formula & symmetry & case & experiment & functional & remark & result \\
\hline
YAu₂Si₂ & I4/mmm & on the lattice of YFe2Si2 & - & PBEsol & - & lowest zone-centre optic mode frequency (negative when imaginary) 103.5 cm^-1 \\
cadmium germanium diphosphide chalcopyrite & - & +1% biaxial strain in the (001) plane & - & PBEsol & - & lowest zone-centre optic mode frequency (negative when imaginary) 60.62 cm^-1 \\
HfPdNiAl & P6₃mc & - & - & PBEsol & - & lowest zone-centre optic mode frequency (negative when imaginary) 90.05 cm^-1; phonon contribution to the basal-plane electrical resistivity at 300 K 18.55 micro-ohm cm; phonon contribution to the c-axis resistivity at 300 K 28.24 micro-ohm cm; total EPC strength λ 0.418; electron mean free path (EMFP) at 300 K 6.016 nm \\
MgPbC₄N₄S₄ & I-4 & on the lattice of MgHgC4N4S4 & - & PBEsol & - & lowest zone-centre optic mode frequency (negative when imaginary) -28.71 cm^-1 \\
InGa3SbAs3 & Amm2 & - & - & PBEsol & - & lowest zone-centre optic mode frequency (negative when imaginary) 44.38 cm^-1 \\
HfRuAl₂ & F-43m & - & - & PET-MAD-S 1.6 (machine-learned potential) & - & lowest zone-centre optic mode frequency (negative when imaginary) 123.9 cm^-1 \\
Mg2GaBiO6 & R3 & - & - & r2SCAN & - & lowest zone-centre optic mode frequency (negative when imaginary) 180.1 cm^-1; mean electronic dielectric constant ε∞ 4.597; static refractive index n(0) averaged over directions 2.144 \\
YGe3 & Cmcm & +2% uniaxial strain along [010], other dimensions held & - & PBEsol & - & lowest zone-centre optic mode frequency (negative when imaginary) 60.14 cm^-1 \\
Sr₂IrNiO₆ & I4/m & - & - & SevenNet-0 (machine-learned potential) & - & lowest zone-centre optic mode frequency (negative when imaginary) -32.17 cm^-1 \\
TiAlC₂ & P4/mmm & on the lattice of HfAlC2 & - & PBEsol & - & lowest zone-centre optic mode frequency (negative when imaginary) 144.5 cm^-1 \\
Al₄P₂AsSb & P3m1 & - & - & r2SCAN & - & lowest zone-centre optic mode frequency (negative when imaginary) 52.68 cm^-1; direction-averaged lattice contribution to the thermal conductivity at 300 K 36.42 W m⁻¹ K⁻¹; κph(300 K) perpendicular to the c axis 43.83 W m⁻¹ K⁻¹; orientation-averaged phonon thermal conductivity at 300 K for isotopically pure material 36.83 W m⁻¹ K⁻¹ \\
Cu₃AlS₄ & I-42m & +2.25% uniaxial strain along [001] & - & PET-MAD-S 1.6 (machine-learned potential) & - & lowest zone-centre optic mode frequency (negative when imaginary) 93.95 cm^-1 \\
1T-HfS2 & P-3m1 & - & - & rev-vdW-DF2 & - & lowest zone-centre optic mode frequency (negative when imaginary) 148.1 cm^-1; direction-averaged lattice contribution to the thermal conductivity at 300 K 11.72 W m⁻¹ K⁻¹; κph(300 K) perpendicular to the c axis 16.14 W m⁻¹ K⁻¹; orientation-averaged phonon thermal conductivity at 300 K for isotopically pure material 11.81 W m⁻¹ K⁻¹ \\
AlN & F-43m & -2% uniaxial strain along [110] & unstrained AlN (wurtzite, P63mc): refractive index = 2.2 (300 K); unstrained AlN (zinc blende, F-43m): electronic permittivity = 4.2 & PBEsol & - & lowest zone-centre optic mode frequency (negative when imaginary) 652.1 cm^-1; mean electronic dielectric constant ε∞ 4.638; static refractive index n(0) averaged over directions 2.154 \\
RhNi₂Mg₃ & P4/mmm & - & - & MACE-MPA-0 (machine-learned potential) & - & lowest zone-centre optic mode frequency (negative when imaginary) 104.4 cm^-1 \\
VPd & Pmma & +1.5% uniaxial strain along [100], other dimensions held & - & HSE06 & - & lowest zone-centre optic mode frequency (negative when imaginary) -222.4 cm^-1 \\
FeGa & Cmcm & - & - & HSE06 & not the ground state & lowest zone-centre optic mode frequency (negative when imaginary) 49.02 cm^-1 \\
Ir2CuAgAl4 & C222 & - & - & PET-OMat-S (machine-learned potential) & - & lowest zone-centre optic mode frequency (negative when imaginary) 86.76 cm^-1 \\
K2Pd3Se4 & Fmmm & - & - & r2SCAN & - & lowest zone-centre optic mode frequency (negative when imaginary) 64.14 cm^-1 \\
Y₂PdGa & P4/mmm & - & - & MACE-MPA-0 (machine-learned potential) & - & lowest zone-centre optic mode frequency (negative when imaginary) 81.09 cm^-1 \\
cubic calcium difluoride & - & +1.12% shear strain between [110] and [001] & - & AM05 & - & lowest zone-centre optic mode frequency (negative when imaginary) 250.1 cm^-1 \\
Sc₂TiGa & P4/mmm & - & - & HSE06 & - & lowest zone-centre optic mode frequency (negative when imaginary) 152.4 cm^-1 \\
Rb₂H₂Te & C2/c & - & - & PBEsol & - & lowest zone-centre optic mode frequency (negative when imaginary) -109.7 cm^-1; mean electronic dielectric constant ε∞ 3.658; static refractive index n(0) averaged over directions 1.913 \\
Ti3RuAl3Sn2 & P-62m & - & - & PBEsol & - & lowest zone-centre optic mode frequency (negative when imaginary) 112.3 cm^-1; phonon contribution to the basal-plane electrical resistivity at 300 K 100.4 micro-ohm cm; phonon contribution to the c-axis resistivity at 300 K 114.2 micro-ohm cm; total EPC strength λ 0.400; electron mean free path (EMFP) at 300 K 2.689 nm \\
ZrTa₃Nb₄ & P4/mmm & - & - & PBEsol & - & lowest zone-centre optic mode frequency (negative when imaginary) 88.19 cm^-1; phonon contribution to the basal-plane electrical resistivity at 300 K 29.75 micro-ohm cm; phonon contribution to the c-axis resistivity at 300 K 31.45 micro-ohm cm; total EPC strength λ 1.616; electron mean free path (EMFP) at 300 K 1.680 nm \\
Ca2ZnO2ClBr & I4mm & - & - & GAM & - & lowest zone-centre optic mode frequency (negative when imaginary) 59.06 cm^-1; mean electronic dielectric constant ε∞ 3.590; static refractive index n(0) averaged over directions 1.895; linear birefringence (e-ray index minus o-ray index) -0.036 \\
InPd & P6₃/mmc & on the lattice of InCu & - & PBEsol & - & lowest zone-centre optic mode frequency (negative when imaginary) 104.3 cm^-1 \\
BiO2 & C2/c & +3% uniaxial strain along [001] & - & PBEsol & - & lowest zone-centre optic mode frequency (negative when imaginary) 54.21 cm^-1; mean electronic dielectric constant ε∞ 7.268; static refractive index n(0) averaged over directions 2.696 \\
IrCu4Al3 & P3m1 & - & - & MACE-MPA-0 (machine-learned potential) & - & lowest zone-centre optic mode frequency (negative when imaginary) 39.91 cm^-1 \\
TiNiCoAl & F-43m & - & - & PBEsol & - & lowest zone-centre optic mode frequency (negative when imaginary) 158.3 cm^-1 \\
ordered GeS₀.₅Te₁.₅ & Cm & +1.6% biaxial strain in the (001) plane, other dimensions held & - & r²SCAN+D3(BJ) & doubtful: a control may not isolate what it is meant to, or may not be quite as described & lowest zone-centre optic mode frequency (negative when imaginary) 45.90 cm^-1 \\
Pb₃HgS₄ & P4/mmm & - & - & vdW-DF & - & lowest zone-centre optic mode frequency (negative when imaginary) -47.25 cm^-1 \\